Simulation summary

| Compound | Symmetry | Functional | Average DOS within approximately ±0.4 eV of the Fermi level [states/eV per atom] |
|---|---|---|---|
| NiZn5 | Amm2 | r2SCAN+rVV10 | 0.299 |